[HISS] antiferrodistortive strontium titanate, substitutional Cr impurity at the Ti site (Cr(Ti)), total magnetization (μB): 0 for q = +2, 1 for q = +1 (remark: the same atoms are lower as another defect; depends on the cell's size; may include a distortion of the host itself): configuration coordinate displacement ΔQ for the +2/+1 transition = 2.12 amu^½ Å, ΔR_max between charge states +2 and +1 = 0.09 angstrom
[PBEsol on r²SCAN geometries] TaSi2 (tantalum disilicide) (space group P6222, no. 180), Fe diffusion via vacancies, occupying the Ta lattice site, associated with a missing Ta atom (remark: not checked against measurements; an upper bound; a lower path may be missing; activation energies built on it missed their lab check): diffusion barrier along [010] = 5.45 eV, upper limit on the migration energy for diffusion in all three dimensions = 5.65 eV, energy of the highest solute–vacancy exchange transition state above the lowest-energy solute–vacancy pair = 4.07 eV
[scalar-relativistic r²SCAN] isolated system of one neutral osmium atom and one neutral thallium atom, lowest-energy state found, μ > 0 for Tl(δ+) polarity: dipole moment at a separation of 1.6 Å = 0.28 D, dipole moment at a separation of 1.8 Å = 1.10 D, dipole moment at a separation of 2 Å = 0.17 D, dipole moment at a separation of 2.2 Å = 0.62 D, dipole moment at a separation of 2.4 Å = 0.55 D
[harmonic transition-state theory on RPBE//rev-vdW-DF2] reaction Rh(C2H4)2(acac)* → Rh(C2H4)2* + acac* on Rh(111) precovered with 11.4 Al per nm², 1.57 nm² cell, acac: acetylacetonate (remark: the layer has a lower arrangement that the search missed; the surface itself rearranges; the search may have missed a lower arrangement of the layer; may be too fast, as any rise to the separated fragments isn't counted): log10 of the reactive sticking probability at 300 °C = 0.0
[ωB97M-V/SMD//B3LYP-D4] reaction SiH2(SiH3)-SiH3 + HF2⁻ (Si-Si cleavage, aqueous, Si cluster model), plus 6 explicit H2O, etchant conc. 1 M, proceeding associatively (remark: this method missed its lab check): Gibbs free energy of association of the separated reactants into the reactant complex at 25 °C = 33.6 kJ mol⁻¹, Gibbs free energy of the first transition state (Si-F bond formation) relative to the separated reactants at 25 °C = 81.6 kJ mol⁻¹, G_rel of the 1st intermediate (adduct, T = 25 °C, referenced to separated reactants) = 68.8 kJ mol⁻¹, ΔG(IM2) relative to isolated reactants (bond cleaved, new group on central atom, T = 25 °C) = 103.3 kJ mol⁻¹, free energy of the third intermediate, with the bond cleaved and a new group attached to the centre, with respect to the isolated reactants at 25 °C = 97.9 kJ mol⁻¹, G(product complex) − G(separated reactants) at 25 °C = -58.9 kJ mol⁻¹
[r²SCAN ΔSCF on r²SCAN+rVV10 geometries] bare InP(110) surface, N atom (in C6H18N3Ti; bonded to 2 C and Ti, and to In of the surface) of the adsorbed product of the step Ti(NMe2)4 → Ti(NMe2)3* + NMe2*, surface concentration Γ = 0.68 nm⁻² (remark: not checked against measurements; the product may have lower forms): shift in nitrogen 1s binding energy from that of nitrogen bonded to 2 C and Ti in gaseous tetrakis(dimethylamino)titanium = 0.62 eV, initial-state part of the N 1s shift (relative to N bonded to 2 C and Ti in gaseous Ti(NMe2)4) = 2.27 eV, final-state (screening) part of the N 1s shift (relative to N bonded to 2 C and Ti in gaseous Ti(NMe2)4) = -1.65 eV
[r²SCAN] germanium (100) (clean p(2×2) asymmetric-dimer starting surface, HBr uptake 3.1 nm⁻²), recoil ejection of Br from the surface, outward normal impulse on an outermost bromine atom bound to 1 surface germanium atom, 1.28 nm² simulation cell at 0 K (remark: this method missed its lab check on differences between elements' cohesive energies): energy required to fully detach neutral Br without re-optimisation of any atomic positions = 3.28 eV
[DD-PBE0] interstitial Cl in non-crystalline In-Ga oxide of metal ratio In:Ga = 1:1, mean value over the sites (remark: a learned potential made the glass; not checked against measurements; a lower hop is often missed; one hop doesn't show how mobile it is): smallest single-hop migration energy barrier for Cl at charge -1 = 1.42 eV
[HSE] hexagonal La2O3 (space group P-3m1), Zn on La's site, charge +2, spin 3/2, about C3v symmetry (remark: a lower, rearranged state exists; the ground state is unsure): summed spin population Σρ(La) = -0.02 electrons, summed spin population Σρ(O) = 3.03 electrons, summed spin population Σρ(Zn) = -0.01 electrons
[LC-ωPBE-D3(BJ)/SMD//B3LYP-D4] the aqueous oxidation of the Si-C bond of Si(OH)2F-CH3 (a cluster model of a low-k organosilicate) by H2O2, 3 further explicit waters, etchant at 1 mol/L, multistep oxidation (remark: this method missed its lab check; the change with temperature is unreliable): log10(k_Eyring/s⁻¹) per bond at 80 °C with 1 mol/L etchant = -15.8
[transition-state theory with Eckart tunneling on CCSD(T)//ωB97X-D3(BJ)] vapor-phase conversion of MoH(O)2Br and SiH4 into MoH2(O)2 and SiH3Br by exchange of ligands (remark: not checked against measurements; its basis overbinds saddles with such heavy atoms, so the barrier is probably too low): log10(k_∞/cm³ molecule⁻¹ s⁻¹) at 100 °C = -25.6, log10(k_∞/cm³ molecule⁻¹ s⁻¹) at 200 °C = -23.0, log10(k_∞/cm³ molecule⁻¹ s⁻¹) at 300 °C = -21.3, log10(k_∞/cm³ molecule⁻¹ s⁻¹) at 400 °C = -20.1
[RPBE + harmonic transition-state theory on rescaled r²SCAN geometries and vibrations] NbAl3 (space group I4/mmm), He migration by the interstitial mechanism, in the fastest direction, within the (001) plane (remark: not checked against measurements; one hop wasn't confirmed by a DFT saddle, so a barrier may be higher; most of the impurity would be trapped at vacancies, so a measured diffusivity would be lower): log₁₀[D(100 °C)/(m² s⁻¹)] = -17.6, log₁₀[D(400 °C)/(m² s⁻¹)] = -12.3, log₁₀[D(800 °C)/(m² s⁻¹)] = -9.8, activation energy for diffusion from the Arrhenius slope at 400 °C = 0.88 eV, log10 of the diffusion pre-exponential factor D_0 (m²/s) at 400 °C = -5.7
[RPBE on r²SCAN+rVV10 geometries] polar orthorhombic Hf0.5Zr0.5O2(111) thin film (space group Pca2_1) with rhodium (111) top and bottom electrodes shorted together, 6 cation planes thick, ordered alloy, fcc Rh strained to fit the film, abrupt single-domain model, polarization counted from cubic fluorite, with 1/2 O removed and 1/2 N added for each outermost cation at its top interface, polarized toward the top interface (remark: not checked against measurements): out-of-plane E-field in the film (negative if depolarizing) = -1.7 MV/cm
[r²SCAN on HSE06 geometries] zircon-type ZrSiO4, F–vacancy defect pair (F(O)–Va(O)), charge -2, spin 1/2, about Cs symmetry, nucleus: F with 2 Zr at 2.08 to 2.26 Å, part of the defect, 4.32 Å from the atom with the most spin: site spin magnetisation (Voronoi-cell integration) = -0.003 electrons
[r²SCAN+rVV10] rock salt ZnO with Ge on 4.17% of the cation sites and compensating vacancies on 4.17% of the cation sites, stress-free, one quasi-random Zn44Ge2O48 cell: mean Bader charge on Zn atoms = 1.34 e, mean Bader charge on Ge atoms = 2.48 e, mean Bader charge on O atoms = -1.33 e
[PBEsol ΔSCF on r²SCAN+rVV10 geometries] Mo(110)-(2×1) with 0.5 ML of O in threefold hollow sites, O atom (in C12H27HfO3; bonded to C and Hf; one of 3 alike) of reacted Hf(OtBu)4 (split into C12H27HfO3 (on O) and C4H9O (on Mo)), surface concentration Γ = 0.55 nm⁻² (remark: not checked against measurements; other products may be lower): core-level O 1s binding-energy shift (relative to O bonded to C and Hf in gaseous Hf(OtBu)4, after adding the adsorbate-free surface's work function) = -0.23 eV